Ga₂InBaNaP₄ [P-42m, #111]
functional: PET-MAD-S 1.6 (machine-learned potential)
remark: doubtful: the cell and its end members may not have kept one structure
formation energy referenced to the P-43m phases of NaBaIn₃P₄ and NaBaGa₃P₄: -15.23 meV atom⁻¹